Calculated properties

* MoRu2 (0001) surface (P63/mmc), 6.5 Å thick layer: GGA-PBEsol work function φ 4.77 eV
* LaFe3Ge2 (P63/mmc), As at the Ge position (AsGe), 1 out of 12: r²SCAN average DOS within approximately ±0.4 eV of the Fermi level 0.619 states/eV per atom, spin polarisation in the vicinity of the Fermi level -26.82 %, M_tot per cell 42.38 μB, largest atomic spin magnetic moment 2.855 μB
* AgPd11Cu4B2 (Pm), far pair: GGA-PBEsol (remark: doubtful: the cells may differ in a second way, such as a distortion that only some of them made, so their differences needn't come from the stated change) average DOS within approximately ±0.4 eV of the Fermi level 0.495 states/eV per atom, defect pairing energy (negative when pairing is favourable) -0.024 eV
* Hf2Ti6C5 (Cm), vanadium at the Hf position (4-fold site), 1 out of 4: r2SCAN+SOC average DOS within approximately ±0.4 eV of the Fermi level 0.461 states/eV per atom
* HfSiO4 (I41/amd), neutral Hf vacancy, 36-atom cell, from the pure elements: GGA-PBEsol (remark: doubtful) E_f 19.15 eV
* Ba3Fe2O8 (R-3m): GGA-PBEsol mean atomic volume 15.1 Å^3/atom
* radium oxide (Fm-3m), Cs at the Ra position (CsRa), 1 out of 16: GGA-PBEsol (remark: doubtful: the moment doesn't fit the electron count, so bands are partly filled on this k-mesh) M_tot per cell 0.768 μB, largest atomic spin magnetic moment 0.071 μB
* Mn2RhGa (F-43m), Sn at the Ga position (SnGa), 1 out of 8: PBEsol+DMFT (remark: not the ground state) maximum PM-phase persistent d-shell moment 3.503 μB, largest instantaneous d-shell moment m_inst 3.679 μB
* LaYRu2Zn (Cm), Hf at the Y position (HfY), 1 out of 6: HSE ΔE_sub 0.19 eV
* Ta3MoS6Se2 (Imm2), neutral interstitial N (N(i)), simulation box of 24 atoms: r²SCAN average DOS within approximately ±0.4 eV of the Fermi level 0.310 states/eV per atom
* Sn3S5Se, P at the S position (PS) (site 2 of 2) in a sheet, 1 out of 20: HISS (remark: doubtful) EA 6.43 eV
* Mn2GaGe (I4mm): r²SCAN formation energy -0.04 eV/atom